Computed values

zincite (zinc oxide), substitutional Mo impurity at the Zn site (Mo$_{\mathrm{Zn}}$), charge +3, spin 1/2, about Cs symmetry, nucleus: Zn with 4 O at 1.95 to 2.09 Å, 3.46 Å from the atom with the most spin, mean of 2 alike; r2SCAN on HSE06 geometries (remark: the isotropic part lacks core polarization); ⁶⁷Zn isotropic hyperfine interaction A$_{iso}$ 12.0 MHz; ⁶⁷Zn anisotropic hyperfine constant b (A∥ = a + 2b) 0.68 MHz